Computed values

SevenNet-l3i5 (machine-learned potential) run on trigonal Hf2Ta3VC6 in P-3m1, #164 finished: formation energy = -0.75 eV per atom
DFT-PBEsol run on monoclinic Na3Au3H4F2 in Cm, #8 finished: formation energy = -0.72 eV per atom
r2SCAN+D3(BJ) run on Ag2HgSnSe4 in I-42m finished: formation energy = -0.27 eV per atom
TM run on tetragonal Cs2MgGeTe4 in I-42m, #121 finished: formation energy = -0.77 eV per atom
AM05 run on Ag2Cu in P4/nmm (remark: doubtful: it includes the strain energy of another functional's geometry) finished: formation energy = 0.05 eV per atom
DFT (r2SCAN) run on cubic ScZrRh2 in Fm-3m, #225 finished: formation energy = -0.95 eV per atom
DFT (r2SCAN) run on hexagonal LiY2C3O9F in P-6m2, #187 finished: formation energy = -2.55 eV per atom
PET-MAD-S 1.6 (machine-learned potential) run on cubic Zr3Ge in Pm-3m, #221 finished: formation energy = -0.46 eV per atom
r2SCAN+D3(BJ) run on TiTeS2 in Pmn21 finished: formation energy = -1.04 eV per atom
hybrid DFT (HSE06) run on La4Zr4BiPb3 in I4mm finished: formation energy = -0.58 eV per atom
hybrid DFT (HSE06) run on trigonal Li2SrPbAs2 in P-3m1, #164 finished: formation energy = -0.77 eV per atom
r2SCAN+rVV10 run on monoclinic GeSSe in P2_1/m, #11 finished: formation energy = -0.26 eV per atom
MACE-MPA-0 (machine-learned potential) run on cubic IrPtCuAl in F-43m, #216 finished: formation energy = -0.53 eV per atom
PBEsol+D3(BJ) run on monoclinic ZnGaAlS2O2 in C2, #5 (remark: doubtful: it includes the strain energy of another functional's geometry) finished: formation energy = -1.44 eV per atom
DFT-PBEsol run on cubic Ac4SeS3Cl4 in P-43m, #215 finished: formation energy = -2.34 eV per atom
HSE06+D3(BJ) run on trigonal InSnO3 in P-31m, #162 finished: formation energy = -1.45 eV per atom
DFT-PBEsol run on tetragonal Ti4WCo5 in P4/mmm, #123 finished: formation energy = -0.29 eV per atom
MS-B86bl run on rhombohedral BaCa2Ta2O8 in R3m, #160 finished: formation energy = -2.81 eV per atom
PET-MAD-S 1.6 (machine-learned potential) run on hexagonal SrCuPb in P6_3/mmc, #194 finished: formation energy = -0.36 eV per atom
AM05 run on monoclinic Hg4S2SeTe in Cm, #8 (remark: doubtful: it includes the strain energy of another functional's geometry) finished: formation energy = -0.13 eV per atom
DFT-PBEsol run on tetragonal Cs2SnCl2I2 in I4/mmm, #139 finished: formation energy = -1.49 eV per atom
r2SCAN+SOC run on tetragonal CuSiP2 in I-42d, #122 finished: formation energy = -0.18 eV per atom
WC run on rhombohedral CdIn4P4Se in R3m, #160 (remark: doubtful: it includes the strain energy of another functional's geometry) finished: formation energy = -0.26 eV per atom
r2SCAN+SOC run on rhombohedral Ge7STe6 in R-3m, #166 (remark: doubtful: it includes the strain energy of another functional's geometry) finished: formation energy = 0.00 eV per atom
RPA@r2SCAN run on orthorhombic ordered Zn0.75Cd0.25O in Pmmm, #47 finished: formation energy = -1.50 eV per atom
DFT (r2SCAN) run on triclinic Ca4SnN4 in P-1, #2 finished: formation energy = -0.89 eV per atom
PET-OMAD-S (machine-learned potential) run on monoclinic CaLaAlGaSi2 in C2/m, #12 finished: formation energy = -0.54 eV per atom
hybrid DFT (HSE06) run on trigonal LaY2NO2 in P-3m1, #164 (remark: doubtful: it includes the strain energy of another functional's geometry) finished: formation energy = -2.61 eV per atom
DFT (r2SCAN) run on In2AlAs3 in C2221 finished: formation energy = -0.47 eV per atom
r2SCAN+SOC run on Li2MgGeSeS3 in P1 finished: formation energy = -1.18 eV per atom
DFT-PBEsol run on trigonal Ba2CaSrNb2O9 in P-3m1, #164 finished: formation energy = -2.92 eV per atom
DFT-PBEsol run on cubic Cs2SiH6 in Fm-3m, #225 finished: formation energy = -0.28 eV per atom